Formula & Symmetry & Case & observed & Functional & Result \\
\hline
(131)-oriented LaPdSn₂ surface & Cmcm & - & - & RPBE & carbon adsorption energy calculated with the RPBE functional 3.176 eV; *CH₃ adsorption energy ΔE from RPBE 0.84 eV; E_ads(C) − E_ads(CH₃) (RPBE) 2.34 eV \\
AgIn₂ & Fm3̄m & - & - & DFT-r2SCAN & magnetic moment per atom 0.00 μB/atom \\
Ge2AsS2 & C2/m & - & - & r2SCAN+D4 & V/N 24.0 Å³/atom \\
stannite Cu2CdSnSe4 & I-42m & (001) surface & - & r2SCAN+rVV10 & surface energy γ 0.40 J m-2 \\
LaMgAg & P6̄2m & - & - & DFT-r2SCAN & V/N 26.3 Å³/atom \\
AuSb2 & Pa-3 & - & density = 9.9 g/cm³ (aurostibnite) & r2SCAN+rVV10 & density 9.73 g/cm3; energy relative to competing phases -48 meV atom⁻¹; atomisation energy per atom 3.19 eV atom⁻¹; total density of states (TDOS) at EF 0.40 per eV per atom \\
(100)-oriented SrMg₃Ga₂ surface & C2/m & - & - & DFT-r2SCAN & WF 3.41 eV \\
AlGeSe₃ & P3̄1m & - & - & r2SCAN+rVV10 & E_f -0.62 eV atom⁻¹ \\